First-principles data

Cd6SSe2Te3 [Cm], -1.5% biaxial strain in the (001) plane / PET-OMAD-S (machine-learned potential) / atomic volume: 30.1 Å^3/atom
ordered Ge₀.₄Si₀.₆ [Imm2, #44] / DFT-r2SCAN / a: 3.905 angstrom / b: 3.908 angstrom / c-axis lattice parameter: 27.61 angstrom / density ρ: 3.618 g/cc / mean NN distance: 2.384 angstrom